Simulation summary

We ran r2SCAN on C on O's site next to Si on Hf's site in monoclinic HfO2 (P21/c) (on the O site with 4 Hf neighbours at a mean 2.20 Å, net spin 1 μB at charge +1 and 0 μB at charge 0) (remark: it has rearranged away from the named sites; one charge is never the lowest (negative U); such energies were too low in their lab check) and found that its vertical emission energy for recombination of a conduction band electron with the defect in charge state +1 is 0.69 eV and its Franck-Condon photoionization energy for electron release from charge 0 is 2.95 eV. We ran HSE06 on Ti on Ga's site next to a vacancy of O in beta-Ga2O3 (C2/m) (on the Ga site with 6 O neighbours at a mean 2.00 Å and the O site with 4 Ga neighbours at a mean 2.01 Å, net spin 0 μB at charge +3 and 1 μB at charge +2) (remark: one charge is never the lowest (negative U); the pair isn't bound at some charges; such energies were too low in their lab check) and found that its vertical emission energy for recombination of a conduction band electron with the defect in charge state +3 is 0.24 eV and its Franck-Condon photoionization energy for electron release from charge +2 is 2.41 eV. We ran HSE06 on the C-B pair (CN–BSi) in β-Si₃N₄ (N sublattice position coordinated by 3 Si atoms, mean separation 1.73 Å, total spin magnetization 0 μB (charge state 0), 1 μB (charge state -1)) (remark: such energies were too low in their lab check) and found that its vertical emission energy for recombination of a conduction band electron with the defect in charge state 0 is 0.63 eV, its Franck-Condon photoionization energy for electron release from charge -1 is 4.98 eV, its Eem for hole capture at q = -1 (vertical, if radiative) is 0.79 eV and its vertical photoionisation energy for hole release from charge state 0 is 5.14 eV. We ran HISS on Pt on Zn's site in wurtzite ZnO (P63mc) (net spin 2 μB at charge +2 and 1 μB at charge +1) (remark: the spin is unsure; such values missed their lab check) and found that its vertical emission energy for recombination of a conduction band electron with the defect in charge state +2 is 1.28 eV, its Franck-Condon photoionization energy for electron release from charge +1 is 3.33 eV, its Eem for hole capture at q = +1 (vertical, if radiative) is 0.13 eV and its vertical photoionisation energy for hole release from charge state +2 is 2.18 eV. When a Hf atom occupying a Ga lattice site (HfGa) in zinc-blende GaP (total magnetic moment 1 μB for q = 0 and 2 μB for q = -1) is calculated with DD-r2SCAN (remark: such values missed their lab check), the vertical emission energy for recombination of a conduction band electron with the defect in charge state 0 is 0.19 eV, the Franck-Condon photoionization energy for electron release from charge -1 is 0.33 eV, the Eem for hole capture at q = -1 (vertical, if radiative) is 2.02 eV and the vertical photoionisation energy for hole release from charge state 0 is 2.17 eV. When a P atom occupying a N lattice site (PN) in wurtzite AlN (total magnetic moment 1 μB for q = +3 and 0 μB for q = +2) is calculated with HSE06 (remark: the same atoms are lower as another defect; such energies were too low in their lab check), the vertical emission energy for recombination of a conduction band electron with the defect in charge state +3 is 4.46 eV and the vertical photoionisation energy for hole release from charge state +3 is 1.14 eV. We ran r2SCAN on C on O's site next to interstitial K in α-quartz SiO2 (P3221) (net spin 0 μB at charge +3 and 1 μB at charge +2) (remark: it has rearranged away from the named sites; the same atoms are lower as another defect; a lower electronic state was found; the pair isn't bound at some charges; an unsure charge correction; such energies were too low in their lab check) and found that its vertical emission energy for recombination of a conduction band electron with the defect in charge state +3 is 4.38 eV and its vertical photoionisation energy for hole release from charge state +3 is 2.23 eV. When a C atom occupying an Al lattice site (CAl) in alpha-Al₂O₃ (R3̄c, No. 167) (total magnetic moment 0 μB for q = +1 and 1 μB for q = 0) is calculated with DD-r2SCAN (remark: such values missed their lab check), the vertical emission energy for recombination of a conduction band electron with the defect in charge state +1 is 2.46 eV, the Franck-Condon photoionization energy for electron release from charge 0 is 6.81 eV, the Eem for hole capture at q = 0 (vertical, if radiative) is 3.34 eV and the vertical photoionisation energy for hole release from charge state +1 is 7.69 eV. We ran HISS on the H-C pair (Hᵢ–C_{O}) in HfZrO₄ (Pc, No. 7) (1Hf+2Zr-coordinated O site (mean 2.11 Å), net spin polarization 0 μB in the +1 charge state and 1 μB in the 0 charge state) (remark: a lower electronic state was found; one charge is never the lowest (negative U); the host also self-traps holes; such values missed their lab check) and found that its Eem for hole capture at q = 0 (vertical, if radiative) is 1.05 eV. We ran HISS on As on Si's site next to As on Si's site in diamond cubic Si (Fd-3m) (net spin 0 μB at charge +2 and 1 μB at charge +1) (remark: the pair isn't bound at some charges; such values missed their lab check) and found that its vertical emission energy for recombination of a conduction band electron with the defect in charge state +2 is 0.44 eV, its Franck-Condon photoionization energy for electron release from charge +1 is 0.96 eV, its Eem for hole capture at q = +1 (vertical, if radiative) is 0.46 eV and its vertical photoionisation energy for hole release from charge state +2 is 0.97 eV. We ran HSE06 on the O-vacancy pair (Oᵢ–Vac_{Ge}) in zinc-blende SiGe (ordered alloy, total magnetic moment 0 μB for q = 0 and 1 μB for q = -1, metastable configuration for q = -1) (remark: such energies were too low in their lab check) and found that its vertical emission energy for recombination of a conduction band electron with the defect in charge state 0 is 0.27 eV, its Franck-Condon photoionization energy for electron release from charge -1 is 0.60 eV, its Eem for hole capture at q = -1 (vertical, if radiative) is 0.49 eV and its vertical photoionisation energy for hole release from charge state 0 is 0.82 eV. We ran r2SCAN on B on Ga's site next to Be on Ga's site in wurtzite GaN (P63mc) (net spin 1 μB at charge 0 and 0 μB at charge -1) (remark: the pair isn't bound at some charges; such energies were too low in their lab check) and found that its vertical emission energy for recombination of a conduction band electron with the defect in charge state 0 is 1.00 eV and its vertical photoionisation energy for hole release from charge state 0 is 1.37 eV. When a B atom occupying a Si lattice site (BSi) in beta-SiC (total magnetic moment 1 μB for q = 0 and 0 μB for q = -1) is calculated with r2SCAN (remark: such energies were too low in their lab check), the vertical emission energy for recombination of a conduction band electron with the defect in charge state 0 is 0.59 eV and the vertical photoionisation energy for hole release from charge state 0 is 1.13 eV.